DFT-r2SCAN gives Mg3NbO5 (P-1, no. 2) a net magnetization of 0.00 Bohr magnetons per atom.
DFT-PBEsol predicts that V6Sn2C (P-3m1) has a net magnetization of 0.00 Bohr magnetons per atom.
DFT-r2SCAN predicts that LaMnGa (P4/nmm, no. 129) has a net magnetization of 0.00 Bohr magnetons per atom.
r²SCAN+rVV10 gives CuTiO2(TeO3) (Pna2_1, no. 33) a net magnetization of 0.00 Bohr magnetons per atom.